Task: estimate the PBEsol result for a (100)-oriented V3W3Mo2 surface [#71] (film 6.1 angstroms in thickness).
Answer: work function Φ 4.13 eV

Q: What does HSE06 give for a neutral H vacancy in Cs2PdH2 [I4/mmm] (25-atom cell)?
A: The computed largest spacing between adjacent energy levels near the Fermi level is 0.980 eV, the computed ε(lowest unoccupied) − ε(highest occupied) is 0.980 eV, the net magnetic moment of the simulation cell (spin only) is 1 μ_B and the maximum site-projected spin moment is 0.047 μ_B.

Q: What does TM give for VSnS3Se [#46]?
A: The D(E) averaged from about 0.4 eV below to about 0.4 eV above E_F is 0.475 states/eV per atom, the DOS spin polarization near E_F is 65.80 % and the maximum site-projected spin moment is 1.142 μ_B.

Q: What does HSE06 give for a free-standing 2D crystal of niobium oxydibromide?
A: The valence band maximum below the vacuum level is 6.36 eV.

Task: estimate the PBEsol result for a P_N center in Mn2PdN [#12] (sublattice concentration 1/8).
Answer: unit-cell parameter a 4.920 Å, lattice constant b 2.849 Å, cell parameter along the c axis 6.687 Å, average bond length at the dopant site (6 nearest neighbors) 2.193 Å and relative variation of the volume per atom 3.156 %

Task: estimate the PBEsol result for Sc4Pd2CuIn [R-3m].
Answer: ΔH_f -0.62 eV atom⁻¹

Q: What does PBEsol give for MnCo5Ni4 [#47] (remark: doubtful)?
A: The net magnetic moment μ is 0.80 μ_B/atom.

Task: estimate the PBEsol result for HfGa2-type TiAl2.
Answer: unit-cell parameter a 3.935 Å and cell parameter along the c axis 24.11 Å
Measurements on TiAl2 (I41/amd) find a = 3.971, c = 24.313 Å (r-TiAl2, HfGa2 type).

Task: estimate the r2SCAN+SOC result for a Vac_Au⁰ center (site 3 of 3) in TaAu5 [#123] (24-atom host supercell, Au-rich regime) (remark: doubtful: it includes the strain energy of another functional's geometry).
Answer: energy of formation 1.77 eV

Task: estimate the SevenNet-0 (machine-learned potential) result for a neutral Ge interstitial in SnGe5Si8 [R3m] (42-atom cell, from the pure elements).
Answer: energy of formation 1.45 eV

Task: estimate the r²SCAN result for a Vac_Ru⁰ center in Zr6RuIn [#148] (relative to the pure elements, supercell of 32 atoms).
Answer: energy of formation 2.82 eV

Task: estimate the HISS result for the (100) surface of Y2Pd2In [P4/mbm] (7.7 Å film).
Answer: computed energy band gap 0.00 eV

Q: What does HSE06 give for a neutral As-on-In antisite (site 2 of 4) in In8As7Sb [R3] (32-atom cell, from the pure elements) (remark: doubtful: it includes the strain energy of another functional's geometry)?
A: The energy of formation is 0.98 eV.

Task: estimate the r²SCAN result for a neutral Si vacancy in ThCo9Si2 [I41/amd] (24-atom cell, from the pure elements).
Answer: energy of formation 2.45 eV

Q: What does PBEsol give for a (001)-oriented Mn3Si4 surface [#139] (film 9.2 angstroms in thickness)?
A: The D(E) averaged from about 0.2 eV below to about 0.2 eV above E_F is 0.881 states/eV per atom and the maximum site-projected spin moment is 0.000 μ_B.

Task: estimate the HSE06 result for Fe substituting for Ni in 2H-BaNiO3 [P63/mmc] (1 in 6) (remark: doubtful: it includes the strain energy of another functional's geometry).
Answer: substitution energy -1.01 eV